Simulation summary

Crystal, Space group, System, Theory, Result
GaN, P63mc, "ordered alloy with Cd on 1 of 8 Ga sites, wurtzite structure, neutral Ga7CdN8 cell of symmetry P3m1", DFT-r2SCAN, mean lattice constant a (of the host's cell) 3.224 Å; mean lattice constant c (of the host's cell) 5.299 Å; volume change per Cd atom (from the pure host) 8.1 Å³
C, Fd-3m, "periodically ordered alloy containing 1 N_C per 16 C lattice sites, cell formula C15N, SG R3m, charge 0", DFT-r2SCAN, mean lattice constant a (of the host's cell) 3.580 Å; mean cell angle α (of the host's cell) 88.74 degrees; mean cell angle β (of the host's cell) 91.26 degrees; mean cell angle γ (of the host's cell) 91.26 degrees; magnetic moment of N 0.20 μB; volume change per N atom (from the pure host) 1.6 Å³
Si, Fd-3m, "periodically ordered alloy containing 1 O_Si per 16 Si lattice sites, neutral Si15O cell of symmetry Imm2", DFT-r2SCAN, mean lattice constant a (of the host's cell) 5.533 Å; mean lattice constant b (of the host's cell) 5.366 Å; mean lattice constant c (of the host's cell) 5.366 Å; mean cell angle α (of the host's cell) 88.46 degrees; volume change per O atom (from the pure host) -3.5 Å³
InP, F-43m, "periodically ordered alloy containing 1 Ga_In per 8 In lattice sites, cell formula In7GaP8, SG F-43m, charge 0", DFT-r2SCAN, mean lattice constant a (of the host's cell) 5.851 Å; volume change per Ga atom (from the pure host) -11.6 Å³
GaAs, F-43m, "periodically ordered alloy containing 1 Si_As per 8 As lattice sites, cell formula Ga8As7Si, SG F-43m, charge 0", DFT-PBEsol, mean lattice constant a (of the host's cell) 5.652 Å
AlN, P63mc, "periodically ordered alloy containing 1 Y_Al per 6 Al lattice sites, B4 parent lattice, cell formula Al5YN6, cell symmetry P31m, total charge 0", RPBE, mean lattice constant a (of the host's cell) 3.270 Å; mean lattice constant c (of the host's cell) 5.130 Å
Ge, Fd-3m, "periodically ordered alloy containing 1 Pb_Ge per 16 Ge lattice sites, cell formula Ge15Pb, SG F-43m, charge 0", DFT-r2SCAN, mean lattice constant a (of the host's cell) 5.765 Å; volume change per Pb atom (from the pure host) 16.6 Å³